Simulation summary

Within r2SCAN, Bi2O2Te (I4/mmm) is found to have an electron density of states mass of 0.32 m_e, an effective density of conduction states at 300 K of 4.6e+18 per cm³, a distance to the next conduction band of 2.12 eV, a hole mass of 0.37 m_e, a hole density of states mass of 2.3 m_e and an effective density of valence states at 300 K of 9e+19 per cm³. Within r2SCAN+rVV10, orthorhombic Cr1 Cs2 Fe1 S4 (Fddd) is found to have an electron density of states mass of 3.1 m_e, an effective density of conduction states at 300 K of 1.4e+20 per cm³, a distance to the next conduction band of its spin of 0.06 eV, a hole mass of 3.6 m_e, a hole density of states mass of 7.9 m_e and an effective density of valence states at 300 K of 5.6e+20 per cm³. monoclinic Cs1 O6 Tl1 V2 (C2/c) was studied in r2SCAN, where its electron density of states mass equals 4.8 m_e, its effective density of conduction states at 300 K equals 2.7e+20 per cm³, its distance to the next conduction band equals 0.05 eV, its hole mass equals 5.2 m_e, its hole density of states mass equals 7.9 m_e and its effective density of valence states at 300 K equals 5.6e+20 per cm³. Within r2SCAN+U, Zn3CoO4 (Pmn21) is found to have an electron density of states mass of 0.25 m_e, an effective density of conduction states at 300 K of 3.1e+18 per cm³, a distance to the next conduction band of its spin of 2.58 eV, a hole mass of 7.6 m_e, a hole density of states mass of 7.3 m_e and an effective density of valence states at 300 K of 4.9e+20 per cm³. Rb2Sn2Ge2O7 (P-3m1) was studied in r2SCAN, where its electron density of states mass equals 1.1 m_e, its effective density of conduction states at 300 K equals 2.7e+19 per cm³, its distance to the next conduction band equals 1.94 eV, its hole mass equals 2.6 m_e, its hole density of states mass equals 4.3 m_e and its effective density of valence states at 300 K equals 2.2e+20 per cm³. monoclinic Ag2 Br6 Ca1 Rb2 (C2/m) was studied in r2SCAN+rVV10, where its electron density of states mass equals 0.40 m_e, its effective density of conduction states at 300 K equals 6.3e+18 per cm³, its distance to the next conduction band equals 1.49 eV, its hole mass equals 1.3 m_e, its hole density of states mass equals 1.8 m_e and its effective density of valence states at 300 K equals 6e+19 per cm³. Li2MnSnO4 (I-4m2) was studied in r2SCAN+U, where its electron density of states mass equals 0.40 m_e, its effective density of conduction states at 300 K equals 6.3e+18 per cm³, its distance to the next conduction band of its spin equals 3.25 eV, its hole mass equals 4.3 m_e, its hole density of states mass equals 5.8 m_e and its effective density of valence states at 300 K equals 3.5e+20 per cm³. (H3O)FeMo2O8·2H2O (P1) was studied in r2SCAN+U+rVV10, where its electron density of states mass equals 26 m_e, its effective density of conduction states at 300 K equals 3.4e+21 per cm³, its distance to the next conduction band of its spin equals 0.04 eV, its hole mass equals 14 m_e, its hole density of states mass equals 7.9 m_e and its effective density of valence states at 300 K equals 5.5e+20 per cm³.